{"compound": "amorphous Ga-Zn-O with Ga:Zn = 1:2", "system": "Zn atom (neighbours O at 1.92, 1.99, 2.06 and 2.27 Å; nearest metal Ga at 2.84 Å; 2.79 Å from the defect) at interstitial H (charge +1; as a hydroxyl; nearest metals Zn at 2.3 Å, Zn at 2.5 Å, Ga at 2.6 Å, Zn at 2.8 Å and Ga at 2.9 Å)", "method": "LAK ΔSCF on r²SCAN geometries", "remark": "not checked against measurements; a learned potential made the glass; includes a lasting rearrangement of the glass; without the cell's charged background, about 0.2 eV higher per unit of positive charge", "core-level Zn 2p binding-energy shift (relative to its element's mean in the defect-free film) [eV]": 0.55}
{"compound": "gaseous ZnFCl", "system": "name: chlorofluorozinc", "method": "G0W0@ωB97X-D3(BJ)//ωB97X-D3(BJ)", "remark": "not checked against measurements", "binding energy of occupied level 2 (counted from the highest, with levels of like energy grouped) [eV]": 13.7, "binding energy of occupied level 3 (counted from the highest, with levels of like energy grouped) [eV]": 14.1, "binding energy of occupied level 4 (counted from the highest, with levels of like energy grouped) [eV]": 14.8, "binding energy of occupied level 5 (counted from the highest, with levels of like energy grouped) [eV]": 19.1, "binding energy of occupied level 6 (counted from the highest, with levels of like energy grouped) [eV]": 19.2, "binding energy of occupied level 7 (counted from the highest, with levels of like energy grouped) [eV]": 25.3}
{"compound": "oxygen vacancy with an added hydrogen atom near the interface of orthorhombic Hf0.5Zr0.5O2(100) deposited on amorphous SiO2", "system": "depth into orthorhombic Hf0.5Zr0.5O2 from interface 1: 3.0 Å", "method": "DFT-r2SCAN", "remark": "one site in one model; the passivant doesn't stay bonded at the defect; a nearby site is lower; a lower state of another sort isn't counted; its depth differs with its charge; the same calculation in HSE06 missed its lab check", "transition level above valence band of orthorhombic Hf0.5Zr0.5O2 (+3/+1) [eV]": 2.12}
{"compound": "amorphous InGaZnO4 (cooled at 270 K/ps)", "system": "Ga atom (bonded to 4 O; 3.23 Å from the defect) at interstitial H (charge -1; as a hydroxyl; nearest metals Zn at 2.3 Å, Zn at 2.4 Å, In at 3.0 Å, Ga at 3.0 Å and In at 3.0 Å)", "method": "LAK on r²SCAN geometries", "remark": "such values missed their lab check; a learned potential made the glass; metals trap two of the electrons, and in HSE06 such forms are almost never as stable as charge +1", "quadrupole coupling C_Q of ⁷¹Ga [MHz]": -19.9}
{"compound": "pristine Ir(111)", "system": "band of the C-C stretch of CH bonded to two C and Pt (mixed with the bend of CH bonded to two C and Pt; the 3rd highest in wavenumber of 3 such; one mode per cell) at the reacting site after the step Pt(MeCp)Me3 → C9H15Pt* + H* (Pt(MeCp)Me3 dissociates at a C-H bond of the ring's methyl), slab model with a cell area of 1.0 nm²", "method": "rev-vdW-DF2", "remark": "not checked against measurements; the product may have lower forms", "infrared intensity (per cell, field normal to the surface) [km/mol]": 0.0}
{"compound": "aniline adsorbed on hydroxylated monoclinic ZrO2(-111), with 2.3 terminal OH, 2.3 bridging OH and 2.3 H2O per nm²", "system": "molecular adsorption, coverage 0.75 nm⁻²", "method": "rev-vdW-DF2//r²SCAN+rVV10", "remark": "not checked against measurements", "adsorption energy (negative if bound) [eV]": -1.14}
{"compound": "amorphous Si3N4 slab bearing 4.3 NH2 and 4.3 NH per square nanometer of surface", "system": "band of the bend of NH bonded to Hf and Si (mixed with the Si-N stretch of NH bonded to Hf and Si; Hf-N stretch of NH bonded to Hf and Si; one mode per cell) at the reacting site after the step N-H* + HfCl4 → N-HfCl3* + HCl, slab model with a cell area of 1.2 nm²", "method": "r²SCAN+rVV10", "remark": "not checked against measurements; one small patch, and a learned potential made the glass; the product may have lower forms", "infrared intensity (per cell, field normal to the surface) [km/mol]": 180}
{"compound": "amorphous phase of In-Ga-Zn-O with 1:1:2 cation stoichiometry", "system": "O atom (bonded to 2 In and 1 Ga at 1.84 to 2.13 Å), pristine structure from quench run 7", "method": "DFT-r2SCAN", "remark": "such values missed their lab check; a learned potential made the glass", "quadrupole coupling C_Q of ¹⁷O [MHz]": 5.12, "field-gradient asymmetry η": 0.19}
{"compound": "polar orthorhombic (Pca21) Hf0.75Zr0.25O2 with Y on 12.5% of the cation sites and compensating vacancies on 3.12% of the O sites", "system": "stress-free, one quasi-random Hf21Zr7Y4O62 cell, uniform polarization reversal with oxygen crossing the cation planes, through Pbcm", "method": "r²SCAN+rVV10", "volume per cation site (at the transition state) [Å³]": 33.53, "calculated band gap (at the transition state) [eV]": 3.69}
{"compound": "beta-Ga2O3", "space_group": "C2/m", "system": "Cl on O's site next to Li on Ga's site, charge 0, spin 1/2, on the Ga site with 4 O at a mean 1.84 Å and the O site with 3 Ga at a mean 1.91 Å, about C1 symmetry, nucleus: Cl with 1 Li at 2.27 Å and 2 Ga at 2.33 to 2.35 Å, part of the defect, 3.01 Å from the atom with the most spin", "method": "DD-PBE0 on HSE06 geometries", "remark": "the isotropic part lacks core polarization", "isotropic ³⁵Cl hyperfine coupling a [MHz]": 1.98, "axial ³⁵Cl hyperfine coupling b (A∥ = a + 2b) [MHz]": 2.56}
{"compound": "Ge(100)-(2×1), with one Cl on each dimer atom", "system": "etch step (*Ge)2(*GeCl)GeCl + HF(g) → (*Ge)2GeClF + *GeHCl (HF breaking the Ge-Ge dimer bond), 1.28 nm² cell", "method": "RPBE//r²SCAN+rVV10", "remark": "r2SCAN+rVV10 missed its lab check on barriers", "activation barrier (from the adsorbed state) [eV]": 1.55}
{"compound": "chlorine-passivated Si(111) surface with one Cl per outermost Si atom", "system": "surface Cl atom (bonded to C of the adsorbate; 0.8 Å above the adsorbate-free surface's top heavy atom) beside reacted CF2 (turned into CClF2 (with Cl from the slab, on Si)), coverage 0.87 × 10¹⁴ cm⁻²", "method": "PBEsol ΔSCF on r²SCAN+rVV10 geometries", "remark": "other products may be lower", "core-level Cl 2p3/2 binding energy (from the vacuum level of the adsorbate-free surface, calibrated to one measured line) [eV]": 205.02}